First-principles data

Crystal  Space group  Theory  Remark  E_mix (ref. Pt2Si and Pt2Ge, both P-62m) [meV atom⁻¹]
Pt6Si2Ge  P-6  DFT (r2SCAN)  doubtful: the cell and its end members may not have kept one structure  -8.993